Calculated properties

amorphous phase of In-Ga-Zn-O with 1:1:2 cation stoichiometry, Zn atom (bonded to 4 O; 2.41 Å from the defect) at interstitial H (charge -1; as a hydroxyl; nearest metals Zn at 2.3 Å, Zn at 2.4 Å, In at 2.5 Å, Ga at 2.6 Å and Ga at 2.8 Å) by DFT (r2SCAN) (remark: not checked against measurements; a learned potential made the glass; it may ionize in a larger cell; metals trap two of the electrons, and in HSE06 such forms are almost never as stable as charge +1; without the cell's charged background, about 0.2 eV higher per unit of positive charge; with the core hole its sign may differ) → initial-state Zn 1s binding energy relative to the average for zinc in the defect-free film 0.50 eV, initial-state contribution to the Zn 1s binding energy shift, referenced to the same atom with no defect present 0.39 eV
one Y atom on suspended single-layer h-BN with a double vacancy by r2SCAN+rVV10 (remark: this method missed its lab check) → binding energy at the most stable site, relative to the free atom (positive = bound) 8.51 eV, energy at the penetration transition state, referenced to the free atom -6.42 eV, formation energy at the most stable site, referenced to bulk Y -4.17 eV, energy relative to bulk Y at the transition state for passing through -2.09 eV, energy change from an adatom on the pristine sheet to the most stable site -7.89 eV, ΔETS for passing through the sheet (ref. adatom on pristine sheet) -5.81 eV
gas-phase dissociative ionization e⁻ + Hf(NH2)(NMe2) → Hf(NMe2) + NH2⁺ + 2 e⁻ by B2GP-PLYP-D3(BJ)//ωB97X-D3(BJ) (remark: not checked against measurements) → thermochemical threshold at 0 K 15.54 eV
bare (110) face of molybdenum, reaction MoCp2H2 → C10H11Mo* + H* (by C-H scission; MoCp2H2 = bis(cyclopentadienyl)dihydridomolybdenum) at a full inhibitor layer of bis(dimethylamino)dimethylsilane (bound by SiMe2(NMe2)2 → SiC6H17N2* + ½ H2; 2.0 per nm²), 1.54 nm² cell by optB88-vdW//r2SCAN+rVV10 (remark: not checked against measurements; the inhibitors move aside, over an unknown barrier) → energy of the adsorbed products relative to the separated reactants -0.87 eV
bare W(110), reaction HfCp(NMe2)3 → Hf(C5H5)(NMe2)2* + NMe2* (HfCp(NMe2)3 = (cyclopentadienyl)tris(dimethylamido)hafnium) at a full inhibitor layer of isopropanol (bound by iPrOH → C3H7O* + ½ H2; 4.0 per nm²), 1.48 nm² cell by optB88-vdW//r2SCAN+rVV10 (remark: not checked against measurements) → TS energy relative to separated reactants 2.34 eV, barrier height measured from the adsorbed state 3.30 eV, inhibitor-induced shift in transition-state energy (inhibited minus uninhibited surface, each at its best site) 4.58 eV
a-InGaZnO4 (cooling rate 3 K/ps), In atom (bonded to 5 O; to 4 O without the defect; 2.59 Å from the defect) at interstitial H (charge -1; as a hydroxyl; nearest metals Ga at 2.4 Å, In at 2.5 Å, Zn at 2.6 Å, In at 2.6 Å and Ga at 3.5 Å) by DFT (r2SCAN) (remark: not checked against measurements; a learned potential made the glass; metals trap two of the electrons, and in HSE06 such forms are almost never as stable as charge +1; includes a lasting rearrangement of the glass; without the cell's charged background, about 0.2 eV higher per unit of positive charge; with the core hole its sign may differ) → initial-state In 1s binding energy relative to the average for indium in the defect-free film -0.01 eV, initial-state contribution to the In 1s binding energy shift, referenced to the same atom with no defect present 0.04 eV
HfZrO4 [Cmmm], Ge on Hf's site by DFT (r2SCAN) → no. of unpaired electrons for defect charge +1 1, no. of unpaired electrons for defect charge 0 0.0, no. of unpaired electrons for defect charge -2 0.0
Cu–H bond cleavage in adsorbed CuH on Cu(111), leaving Cu* and H* by optB88-vdW//rev-vdW-DF2 (remark: the same calculation in rev-vdW-DF2 missed its lab check) → activation energy from the adsorbed reactant 0.02 eV